## gaseous Cr(CO)4(CNMe), name: tetracarbonyl(methyl isocyanide)chromium
ωB97M-V without VV10//ωB97X-D3(BJ) results
μ: 7.02 D

## Ir(cyclo[CCHCHCHCH])(CH<sub>2</sub>CHCHCH<sub>2</sub>) on Ir(100)
rev-vdW-DF2 results
remark: this method missed its lab check; an adsorbate's ring lies on the surface, and has nearly left its metal
formation energy (reference species: Ir(s), CH<sub>4</sub>(g), H<sub>2</sub>(g)): 6.30 eV

## Cu diffusion along the coincidence interface of Rh(111) with N-terminated TiN(111), matched at 16:13 surface cells, rotated by 13.9°, TiN strained by -0.4% and -0.4%
PBEsol results
remark: the same calculation in r2SCAN missed its lab check; an idealized interface
energy barrier for migration along [-101] of the pair formed by Cu on a Rh site and a Rh vacancy: 1.88 eV
energy barrier for migration along [1-21] of the pair formed by Cu on a Rh site and a Rh vacancy: 1.88 eV

## amorphous Ga-Zn-O with Ga:Zn = 5:1, O atom (bonded to 2 Ga and 1 Zn; 2.76 Å from the defect) at an O vacancy holding two H (charge 0; as two H on metals; the missing O was bonded to 3 Ga; nearest metals Ga at 1.7 Å, Ga at 1.9 Å, Ga at 2.0 Å, Ga at 3.2 Å and Zn at 3.2 Å)
HSE06 on r²SCAN geometries results
remark: such values missed their lab check; a learned potential made the glass; includes a lasting rearrangement of the glass
¹⁷O NMR quadrupolar coupling parameter C_Q: 5.72 MHz

## gaseous MoO2Cl2(SMe2), name: dichloro(dimethyl sulfide)dioxomolybdenum
binary-encounter-Bethe (BEB) theory on G0W0 levels//ωB97X-D3(BJ) results
remark: not checked against measurements
total electron-impact ionization cross section Q<sub>ion</sub>(12 eV): 0.538 Å²
total electron-impact ionization cross section Q<sub>ion</sub>(15 eV): 3.07 Å²
total electron-impact ionization cross section Q<sub>ion</sub>(20 eV): 8.54 Å²
total electron-impact ionization cross section Q<sub>ion</sub>(30 eV): 16.2 Å²
total electron-impact ionization cross section Q<sub>ion</sub>(50 eV): 22.6 Å²
total electron-impact ionization cross section Q<sub>ion</sub>(70 eV): 24.0 Å²

## zinc-blende ZnS(110) slab bearing two intact H<sub>2</sub>S, one SH and one H for every three surface Zn atoms, band of the S-H stretch of hydrogen-bonded SH2 bonded to Zn (the higher in wavenumber of 2 such; one mode per cell) at the reacting site after the step S-H* + SiMe3(NMe2) → S-SiMe3* + HNMe2, 1.2 nm² supercell
rev-vdW-DF2 results
remark: not checked against measurements; the product may have lower forms
infrared intensity per cell for polarization perpendicular to the surface: 0.0 km/mol

## the reaction CH3OH* → CH3O* + H* on Rh(211) precovered with 1.7 (EtCp) per nm², 1.78 nm² cell
optB88-vdW//rev-vdW-DF2 results
remark: the same calculation in rev-vdW-DF2 missed its lab check on clean surfaces' barriers; any barrier to entering the layer is left out
transition-state energy relative to the gas-phase reactant: -0.18 eV

## In-Ga-Zn oxide (amorphous, 1:3:6 metal atomic ratio), Zn atom (bonded to 4 O; 3.22 Å from the defect) at an O vacancy holding two H (charge +2; as one H on metal and a hydroxyl; the missing O was bonded to 2 Ga and 1 Zn; nearest metals Ga at 1.8 Å, Ga at 1.9 Å, Zn at 2.6 Å, Zn at 3.2 Å and Ga at 3.4 Å)
HSE06 on r²SCAN geometries results
remark: such values missed their lab check; a learned potential made the glass
⁶⁷Zn NMR quadrupolar coupling parameter C_Q: -28.6 MHz

## bare (001) surface of monoclinic WO<sub>3</sub>, ligand transfer O* + CCl4 → O-CCl3* + Cl*, which hands Cl to a top W atom (originally bonded to 5 O), surface unit cell of 1.08 nm²
RPBE//r²SCAN+rVV10 results
remark: not checked against measurements
adsorption energy before reaction (negative if bound): 0.52 eV
reaction energy relative to the separated reactants: 0.89 eV
energy of reaction at the most stable site found, referenced to the separated reactants: 0.81 eV

## pristine monoclinic ZrO<sub>2</sub>(001), surface Zr atom (bonded to 4 O, and to O of the adsorbate; 0.8 Å below the adsorbate-free surface's top heavy atom) beside reacted EtOH (split into C2H5O (on Zr) and H (on O)), adsorbate coverage of 0.93 per nm²
r²SCAN ΔSCF on r²SCAN+rVV10 geometries results
remark: its lab check passed, but had no case like this; the surface is metastable, as it has a lower form; other products may be lower; less sure for a transition metal in a compound
E<sub>B</sub>(Zr 3d5/2) − E<sub>B</sub>(substrate Zr 3d5/2): -0.35 eV
Zr 3d5/2 core-level shift excluding final-state screening, relative to the same line of the substrate: -0.62 eV
core-hole screening contribution to the Zr 3d5/2 BE shift relative to the substrate signal: 0.27 eV

## interstitial H in amorphous In-Ga-Mg oxide (In:Ga:Mg = 1:1:1), mean over O sites bonded to 3 In + 1 Ga
r2SCAN results
remark: a learned potential made the glass; not checked against measurements
E − ⟨E⟩ over O sites at q = +1: 0.22 eV

## tetragonal TiAl [P4/mmm], free-standing [100] NW (diameter 1.01 nm), Miller indices referred to the four-atom cell, 20 atoms per repeat, Al<sub>10</sub>Ti<sub>10</sub>, at 300 K, current parallel to the wire axis
PBEsol on rescaled r²SCAN geometries results
remark: not checked against measurements
ballistic conductance G with a rigid -0.2 eV shift of the Fermi level: 3.70 G₀
ballistic conductance G with a rigid -0.1 eV shift of the Fermi level: 3.70 G₀
ballistic conductance G with a rigid +0.1 eV shift of the Fermi level: 3.90 G₀
ballistic conductance G with a rigid +0.2 eV shift of the Fermi level: 4.79 G₀